- Al2O3 (Pna21): HSE06 calculated band-gap energy 7.04 eV; vs measured: Al2O3 (α (sapphire), R-3c): band gap 8.8 eV